First-principles data

According to DFT (PBEsol), the neutral Rh_{Al} defect (site 4 of 4) in Rh2Ni5Al7 in P2/m (28 atoms/cell) has an electronic density of states near the Fermi level (within about 0.4 eV) of 0.521 states/eV per atom.